Calculated properties

Ti3PdAl4 in P4/mmm by DFT (r2SCAN) → spin polarisation of the current, negative for the minority spin 0.00 %, lowest plasma frequency of any direction 3.70 eV, highest plasma frequency of any direction 4.04 eV, resistivity times mean free path 13.2 10⁻¹⁶ Ω m², resistivity times mean free path, along the best axis 12.0 10⁻¹⁶ Ω m², resistivity times mean free path, along the worst axis 16.2 10⁻¹⁶ Ω m²
MgCu2-type dysprosium dialuminide by DFT (r2SCAN) → spin polarisation of the current, negative for the minority spin 0.00 %, lowest plasma frequency of any direction 3.64 eV, highest plasma frequency of any direction 3.64 eV, resistivity times mean free path 16.9 10⁻¹⁶ Ω m², resistivity times mean free path, along the best axis 16.9 10⁻¹⁶ Ω m², resistivity times mean free path, along the worst axis 16.9 10⁻¹⁶ Ω m²